Computed values

We ran PET-OMat-S (machine-learned potential) on Lu4ZrAg5 intermetallic (P4/mmm) and found that its incompressibility is 75 GPa.